## one added water molecule (whole or as two hydroxyls) in amorphous InGaZnO4 (cooled at 270 K/ps), charge 0, as two hydroxyls, with O bonded to Zn at 2.12 Å, In at 2.20 Å, In at 2.26 Å, and O bonded to Zn at 1.92 Å, In at 2.10 Å
r2SCAN results
remark: a learned potential made the glass
highest harmonic wavenumber of the defect's atoms, with the host held: 3741 cm-1
mean Bader charge of that O: -1.29 e